| Compound | System | Theory | Remark | Result |
|---|---|---|---|---|
| a free-standing (101) film of 6 cation layers cut from tetragonal (P42/nmc) ZrO2 | indexed on a 3.6 × 3.6 × 5.2 Å cell, bare, doped with 1 Ge for Zr per 45 Å² cell, dopants in the second cation layer | r2SCAN+rVV10 | not checked against measurements | solution energy E_sol of Ge from rutile-type GeO2, with release of monoclinic ZrO2 0.219 eV per Ge; doping-induced shift of the dopant-side vacuum level relative to the far-side vacuum level -0.22 eV |
| AlN | point defect Ga_i, in the lowest form on its migration path | HSE | a rival form or path lies close; not checked against measurements | defect relaxation volume in charge state +1 at E_F = E_VBM 17.4 Å3; trace of the relaxation volume tensor for q = +1, E_F at the CBM 24.4 Å3 |
| hydroxylated α-Al2O3(0001), with 15.3 bridging OH per nm² | O atom (in a molecule with no bond to the surface; bonded to H and C; accepting an H bond from O, donating an H bond to O) of intact adsorbed acetylacetone (enol), coverage 0.73 per nm² | r2SCAN ΔSCF on r2SCAN+rVV10 geometries | not checked against measurements | core-level O 1s binding-energy shift (relative to O bonded to H and C in gaseous Hacac) -0.70 eV; initial-state part of the O 1s shift (relative to O bonded to H and C in gaseous Hacac) 0.19 eV; final-state (screening) part of the O 1s shift (relative to O bonded to H and C in gaseous Hacac) -0.89 eV |
| baddeleyite-type HfO2 | point defect Au_i, charge +2, spin 1/2, about Ci symmetry, nucleus: Hf with 7 O at 2.02 to 2.26 Å and 1 Au at 2.61 Å, 2.61 Å from the atom with the most spin, mean of 2 alike | PBEsol on HSE06 geometries | this charge is never the stable one | net unpaired spin inside the atomic Voronoi polyhedron -0.005 electrons |
| Ti(N(CH3)2)2Cl adsorbed on Si-terminated C54-TiSi2(111) | - | rev-vdW-DF2 | some starts fell apart, so it may be short-lived | shortest adsorbate-to-substrate Ti–Si bond distance 2.60 Å; shortest bond between an Ti atom of the adsorbate and an Ti atom of the surface 3.13 Å; shortest adsorbate-to-substrate N–Si bond distance 1.84 Å; longest Ti-N bond length in the adsorbate 2.33 Å; longest C-N bond length in the adsorbate 1.49 Å; intra-adsorbate Ti–Cl bond length 2.28 Å |
| interstitial fluorine just below the Ni/Si-terminated (111) surface of NiSi | axes b < a < c, the most weakly bound atom of an adsorbed layer of 5.2 F atoms/nm² (4 per cell), with the others left on the surface, most stable site 2.15 to 4.3 Å deep | BEEF-vdW on rescaled rev-vdW-DF2 geometries | the same calculation in rev-vdW-DF2 missed its lab check on pure metals | energy relative to adsorbed F 3.60 eV |
| gas-phase ion-pair formation e⁻ + PH(NHMe)2 → PH(NHMe)⁻ + NHMe⁺ (rearranged) + e⁻ | - | PBE0-D3(BJ)//ωB97X-D3(BJ) | not checked against measurements | 0 K thermochemical limit for the reaction 8.55 eV |
| atomic Cl adsorbed on Si-terminated tetragonal WSi2(112) | - | rev-vdW-DF2 | - | ΔZPE of adsorption 0.03 eV; net Bader charge of the adsorbate -0.74 e; adsorption-induced work function shift Δφ for a surface area of 1.24 nm² per adsorbate 0.22 eV; highest harmonic wavenumber of the adsorbate 314 1/cm |
| Me-amd* + HCOOH* → HMe-amd* + HCOO* on the Ni(111) surface | HMe-amd: N,N'-dimethylacetamidine, Me-amd: N,N'-dimethylacetamidinate | RPBE//rev-vdW-DF2 | - | transition-state energy relative to the separately adsorbed reactants 0.73 eV |
| polar o-Hf0.5Zr0.5O2 with 3.12% of the cations replaced by Ca and 1.56% of the O sites left vacant as compensation | (111) film at -1% biaxial strain, one quasi-random Zr16Hf15CaO63 cell, single domain, axis 1 the long one and 3 along the polarization as counted from fluorite | DFT-LDA | not checked against measurements | piezoelectric tensor element e33 -1.72 C/m²; piezoelectric tensor element e31 -0.76 C/m²; piezoelectric tensor element e32 -1.57 C/m²; piezoelectric tensor element e15 -0.07 C/m²; piezoelectric tensor element e24 0.72 C/m² |
| oxygen-transfer redox reaction MoO3(g) + CO(g) → MoO2(g) + CO2(g) | - | transition-state theory with Eckart tunneling on CCSD(T)//ωB97X-D3(BJ) | the same calculation in ωB97M-V missed its lab check on rates; in ωB97M-V at 300 °C it's limited by the products' separation, so only an upper bound; part of the path wasn't followed, so the barrier may be higher; needs a change of spin, so may be far slower; overstated, as the saddle lies below the reactants; the pair may be trapped as a complex; its basis overbinds saddles with such heavy atoms, so the barrier is probably too low | log10 of the singlet-channel high-pressure limiting rate coefficient in cm³ molecule⁻¹ s⁻¹ at 100 °C -16.5; log10 of the singlet-channel high-pressure limiting rate coefficient in cm³ molecule⁻¹ s⁻¹ at 200 °C -14.9; log10 of the singlet-channel high-pressure limiting rate coefficient in cm³ molecule⁻¹ s⁻¹ at 300 °C -13.8; log10 of the singlet-channel high-pressure limiting rate coefficient in cm³ molecule⁻¹ s⁻¹ at 400 °C -13.1 |
| hydroxylated m-ZrO2(-111) at a bridging OH coverage of 4.5 nm⁻² | Zr atom (in C7H12NOZr; bonded to O, N and 5 C, and to 2 O of the surface) of the adsorbed product of the step O-Zr(C5H5)(NMe2)2* + H2O → O-Zr(C5H5)(NMe2)(OH)* + HNMe2 (earlier: ZrCp(NMe2)3 binds at O-H and loses NMe2 as HNMe2), coverage 0.75 per nm² | PBEsol ΔSCF on r2SCAN+rVV10 geometries | not checked against measurements; the product may have lower forms; less sure for a transition metal in a compound | core-level Zr 3d5/2 binding-energy shift (relative to Zr bonded to 3 N and 5 C in gaseous ZrCp(NMe2)3) 0.42 eV |